Calculated properties

Task: estimate the r2SCAN+rVV10 result for triclinic Ag₂SeBr₈ (P1̄, no. 2).
Answer: ΔE(VB1–VB2) 0.26 eV

Q: What does r2SCAN+rVV10 give for orthorhombic C₃H₆Cl₄N₃O₂P₃ (Cmc2₁, no. 36)?
A: The ΔE(VB1–VB2) is 0.00 eV.